tetragonal Al<sub>8</sub>Fe<sub>5</sub> (space group P4/mmm) / r2SCAN meta-GGA / theoretical density: 4.32 g cm⁻³ / cohesive energy (E<sub>coh</sub>): 4.15 eV/atom / density of states at the Fermi level: 0.174 per eV per atom
tetragonal Zn<sub>3</sub>Mn<sub>2</sub>Sb<sub>4</sub> (space group P-4m2) / r²SCAN+rVV10 / theoretical density: 6.57 g cm⁻³ / energy above the lowest-energy combination of other phases: 194 meV atom⁻¹ / cohesive energy (E<sub>coh</sub>): 2.51 eV/atom / density of states at the Fermi level: 0.44 per eV per atom
cubic Ir<sub>2</sub>Mg<sub>2</sub>Ca<sub>3</sub>SrO<sub>12</sub> (space group Pn-3) / r2SCAN meta-GGA / theoretical density: 5.91 g cm⁻³ / energy above the lowest-energy combination of other phases: 15 meV atom⁻¹ / cohesive energy (E<sub>coh</sub>): 5.29 eV/atom
Ni<sub>3</sub>Mo<sub>2</sub>Si Laves phase / r2SCAN meta-GGA / theoretical density: 9.11 g cm⁻³ / cohesive energy (E<sub>coh</sub>): 5.33 eV/atom / density of states at the Fermi level: 0.71 per eV per atom
tetragonal Zn<sub>2</sub>CdHgTe<sub>4</sub> (space group I-42m) / r²SCAN+rVV10 / theoretical density: 6.34 g cm⁻³ / energy above the lowest-energy combination of other phases: 12 meV atom⁻¹ / cohesive energy (E<sub>coh</sub>): 2.36 eV/atom
NiGeRuO5 (space group P-1) / r²SCAN+U / theoretical density: 6.54 g cm⁻³ / energy above the lowest-energy combination of other phases: 78 meV atom⁻¹
LiMn2FeTe4 (space group I-42m) / r²SCAN+rVV10 / theoretical density: 4.78 g cm⁻³ / energy above the lowest-energy combination of other phases: 53 meV atom⁻¹ / cohesive energy (E<sub>coh</sub>): 3.42 eV/atom
rhombohedral Ni<sub>3</sub>GeS<sub>5</sub> (space group R-3m) / r²SCAN+rVV10 / theoretical density: 4.67 g cm⁻³ / energy above the lowest-energy combination of other phases: 13 meV atom⁻¹
VMn3C (space group P4/mmm) / r2SCAN meta-GGA / theoretical density: 6.13 g cm⁻³ / energy above the lowest-energy combination of other phases: 84 meV atom⁻¹ / cohesive energy (E<sub>coh</sub>): 4.57 eV/atom / density of states at the Fermi level: 0.44 per eV per atom
CuZn9O10 (space group P1) / r²SCAN+U+rVV10 / theoretical density: 5.78 g cm⁻³
MnSi (space group P21/c) / r2SCAN meta-GGA / theoretical density: 5.88 g cm⁻³ / energy above the lowest-energy combination of other phases: 92 meV atom⁻¹ / cohesive energy (E<sub>coh</sub>): 4.19 eV/atom / density of states at the Fermi level: 0.46 per eV per atom [observed: MnSi (cubic, P213): density = 5.9 g/cm³]
monoclinic Zr<sub>2</sub>Y<sub>2</sub>O<sub>7</sub> (space group Cm) / r2SCAN meta-GGA / theoretical density: 5.49 g cm⁻³ / energy above the lowest-energy combination of other phases: 57 meV atom⁻¹ / cohesive energy (E<sub>coh</sub>): 7.37 eV/atom
CoAl2 (space group P-3m1) / r2SCAN meta-GGA / theoretical density: 5.00 g cm⁻³ / energy above the lowest-energy combination of other phases: 165 meV atom⁻¹ / cohesive energy (E<sub>coh</sub>): 4.24 eV/atom / density of states at the Fermi level: 0.25 per eV per atom
orthorhombic VScCoO<sub>4</sub> (space group Imma) / r²SCAN+U / theoretical density: 4.60 g cm⁻³ / energy above the lowest-energy combination of other phases: 24 meV atom⁻¹
monoclinic IrAgS<sub>2</sub> (space group P2<sub>1</sub>/m) / r2SCAN meta-GGA / theoretical density: 7.70 g cm⁻³ / energy above the lowest-energy combination of other phases: 0 meV atom⁻¹
AgHg2InTe4 (space group P-42m) / r²SCAN+rVV10 / theoretical density: 6.91 g cm⁻³ / energy above the lowest-energy combination of other phases: 5 meV atom⁻¹ / cohesive energy (E<sub>coh</sub>): 2.40 eV/atom / density of states at the Fermi level: 0.00 per eV per atom
monoclinic V<sub>2</sub>Rh<sub>3</sub>O<sub>10</sub> (space group P2<sub>1</sub>/c) / r2SCAN meta-GGA / theoretical density: 4.93 g cm⁻³ / energy above the lowest-energy combination of other phases: 81 meV atom⁻¹ / cohesive energy (E<sub>coh</sub>): 5.20 eV/atom / density of states at the Fermi level: 0.05 per eV per atom
hexagonal Ba<sub>2</sub>Ge (space group P-62m) / r2SCAN meta-GGA / theoretical density: 4.97 g cm⁻³ / energy above the lowest-energy combination of other phases: 36 meV atom⁻¹ / cohesive energy (E<sub>coh</sub>): 3.26 eV/atom / density of states at the Fermi level: 0.02 per eV per atom
tetragonal Ni<sub>3</sub>Mg<sub>5</sub>O<sub>8</sub> (space group I4/mmm) / r2SCAN meta-GGA / theoretical density: 4.79 g cm⁻³ / energy above the lowest-energy combination of other phases: 4 meV atom⁻¹ / cohesive energy (E<sub>coh</sub>): 5.14 eV/atom
FeGa2O4 (space group Imma) / r²SCAN+U / theoretical density: 5.90 g cm⁻³
orthorhombic Mn<sub>4</sub>Cr<sub>2</sub>GeSiC<sub>2</sub> (space group Amm2) / r2SCAN meta-GGA / theoretical density: 6.42 g cm⁻³ / energy above the lowest-energy combination of other phases: 13 meV atom⁻¹ / cohesive energy (E<sub>coh</sub>): 4.52 eV/atom / density of states at the Fermi level: 0.36 per eV per atom
tetragonal NO<sub>6</sub>Zr<sub>2</sub>PF<sub>6</sub> (space group I4<sub>1</sub>md) / r2SCAN meta-GGA / theoretical density: 2.10 g cm⁻³ / energy above the lowest-energy combination of other phases: 97 meV atom⁻¹ / cohesive energy (E<sub>coh</sub>): 5.34 eV/atom
triclinic PmPb<sub>3</sub>NaO<sub>5</sub> (space group P-1) / r2SCAN meta-GGA / theoretical density: 6.58 g cm⁻³ / energy above the lowest-energy combination of other phases: 76 meV atom⁻¹
AgBi2GaO5 (space group P-1) / r²SCAN+rVV10 / theoretical density: 8.46 g cm⁻³ / energy above the lowest-energy combination of other phases: 74 meV atom⁻¹ / cohesive energy (E<sub>coh</sub>): 4.16 eV/atom